Simulation summary

Calculations on Pca2₁ ZrO₂ with 3.12% Sr on cation sites, compensated by vacancies on 1.56% of O sites ((001) film, +1% biaxial strain, Zr₃₁SrO₆₃ SQS cell, single domain, axis 1 = long axis, axis 3 ∥ P (fluorite reference)) with r2SCAN+rVV10 (remark: not checked against measurements) yield a piezoelectric constant e33 of -1.88 C/m², a piezoelectric constant e31 of -2.08 C/m², a piezoelectric constant e32 of -2.06 C/m², a piezoelectric constant e15 of -0.38 C/m² and a piezoelectric constant e24 of 0.58 C/m².